First-principles data

r2SCAN+D4 run on In4S2Se3Te (Pm), sheet, 2 layers (remark: doubtful) finished: IP = 6.1 eV